Simulation summary

1. ErPdGa5 (space group P4/mmm): DFT (r2SCAN) cell volume per atom 18.1 A^3/atom
2. Zr5GaSb3 (space group P63/mcm, No. 193): DFT (r2SCAN) cell volume per atom 21.1 A^3/atom